Mg2ScSn3 [Cmmm, No. 65], (010) slab, 14.3 Å film by LDA → density of states within about 0.2 eV of the Fermi energy 0.447 states/eV per atom